Computed values

Stillinger-Weber (force field) gives Cd2 Hg1 S1 Te3 Zn1 (Amm2) an isotropic shear modulus μ (Hill approximation) of 20.48 GPa, a VRH Young's modulus of 54.08 GPa, a max. Γ phonon freq. (computed cell) of 377.0 1/cm, a Cd3ZnSTe3–Hg3ZnSTe3 mixing energy (Amm2 endmembers as reference) of -3.894 meV atom⁻¹, a ν_VRH of 0.321 and a longitudinal sound velocity v_l (polycrystalline) of 3.507 km s⁻¹.
PET-OMat-S (machine-learned potential) predicts that As1 Au1 Sr2 (R-3m) has an isotropic shear modulus μ (Hill approximation) of 17.67 GPa, a VRH Young's modulus of 43.94 GPa, a C11 of 61.39 GPa, a C12 of 23.77 GPa, a C13 of 18.74 GPa and a C33 of 30.03 GPa.
PET-OMat-S (machine-learned potential) predicts that Cu1 In2 Li1 Se1 Te3 (Cm) has an isotropic shear modulus μ (Hill approximation) of 15.69 GPa, a VRH Young's modulus of 40.81 GPa, a max. Γ phonon freq. (computed cell) of 334.1 1/cm, a LiCuIn2Te4–LiCuIn2Se4 mixing energy (I-42m endmembers as reference) of 5.568 meV atom⁻¹, a ν_VRH of 0.301 and a longitudinal sound velocity v_l (polycrystalline) of 3.270 km s⁻¹.
PBEsol gives AgCuHgSiSe4 (I-4) an isotropic shear modulus μ (Hill approximation) of 19.32 GPa, a VRH Young's modulus of 52.62 GPa, a C11 of 81.95 GPa, a C12 of 56.06 GPa, a C13 of 55.68 GPa and a C33 of 74.35 GPa.
SevenNet-l3i5+D3(BJ) (machine-learned potential) gives Br1 Cs1 F3 O1 Ta1 (P1) an isotropic shear modulus μ (Hill approximation) of 6.93 GPa, a VRH Young's modulus of 17.99 GPa, a ν_VRH of 0.297, a longitudinal sound velocity v_l (polycrystalline) of 2.251 km s⁻¹, a transverse wave speed c_T in a polycrystalline solid of 1.210 km s⁻¹ and a Debye temperature Θ_D from the average sound velocity of 140.6 K.
PBEsol gives Lu2 Se3 (C2/m) an isotropic shear modulus μ (Hill approximation) of 32.88 GPa, a VRH Young's modulus of 79.99 GPa, a ν_VRH of 0.216, a longitudinal sound velocity v_l (polycrystalline) of 3.483 km s⁻¹ and a transverse wave speed c_T in a polycrystalline solid of 2.095 km s⁻¹.
SevenNet-l3i5 (machine-learned potential) predicts that Al1 Cu2 Ta1 (P4/mmm) has an isotropic shear modulus μ (Hill approximation) of 49.94 GPa, a VRH Young's modulus of 135.3 GPa, a C11 of 237.3 GPa, a C12 of 127.5 GPa, a C13 of 128.4 GPa and a C33 of 172.9 GPa.
rVV10 gives O1 S1 Sb2 Se1 (C2/m) an isotropic shear modulus μ (Hill approximation) of 16.32 GPa, a VRH Young's modulus of 41.26 GPa and a ν_VRH of 0.264.
PBEsol predicts that MgRh2CuB (P4/mmm) has an isotropic shear modulus μ (Hill approximation) of 78.61 GPa, a VRH Young's modulus of 205.3 GPa, a C11 of 384.2 GPa, a C12 of 112.0 GPa, a C13 of 73.90 GPa and a C33 of 310.6 GPa.
PBEsol gives KInSi2O6 (C2/c) an isotropic shear modulus μ (Hill approximation) of 56.23 GPa, a VRH Young's modulus of 143.6 GPa, a max. Γ phonon freq. (computed cell) of 1003 1/cm, a ν_VRH of 0.277, a longitudinal sound velocity v_l (polycrystalline) of 6.656 km s⁻¹ and a transverse wave speed c_T in a polycrystalline solid of 3.698 km s⁻¹.
Hartree-Fock predicts that Al1 Ga1 Sr1 Te4 (P4/nbm) has an isotropic shear modulus μ (Hill approximation) of 11.70 GPa, a VRH Young's modulus of 29.55 GPa, a C11 of 26.56 GPa, a C12 of 17.78 GPa and a C13 of 9.17 GPa.
PET-OMAD-S (machine-learned potential) gives Ag1 Cu5 (R32) an isotropic shear modulus μ (Hill approximation) of 44.68 GPa, a VRH Young's modulus of 121.9 GPa, a C11 of 211.1 GPa, a C12 of 139.2 GPa, a C13 of 98.60 GPa and a C33 of 253.2 GPa.
SevenNet-l3i5 (machine-learned potential) predicts that C4 Hf1 Ta1 V2 (Cmmm) has an isotropic shear modulus μ (Hill approximation) of 153.9 GPa, a VRH Young's modulus of 389.7 GPa, a ν_VRH of 0.266, a longitudinal sound velocity v_l (polycrystalline) of 6.980 km s⁻¹, a transverse wave speed c_T in a polycrystalline solid of 3.943 km s⁻¹ and a Debye temperature Θ_D from the average sound velocity of 592.9 K.
LDA predicts that Ag1 La1 Li2 P2 (P-3m1) has an isotropic shear modulus μ (Hill approximation) of 26.86 GPa, a VRH Young's modulus of 72.04 GPa, a C11 of 140.9 GPa, a C12 of 40.99 GPa, a C13 of 41.46 GPa and a C33 of 150.2 GPa.
Stillinger-Weber (force field) gives Zn4SSeTe2 (P3m1) an isotropic shear modulus μ (Hill approximation) of 34.12 GPa, a VRH Young's modulus of 90.37 GPa, a C11 of 152.9 GPa, a C12 of 75.18 GPa, a C13 of 53.06 GPa and a C33 of 117.1 GPa.
PET-MAD-S 1.6 (machine-learned potential) predicts that Ca2CdSe2F2 (P-4m2) has an isotropic shear modulus μ (Hill approximation) of 29.40 GPa, a VRH Young's modulus of 75.64 GPa, a C11 of 117.5 GPa, a C12 of 20.64 GPa, a C13 of 39.46 GPa and a C33 of 97.47 GPa.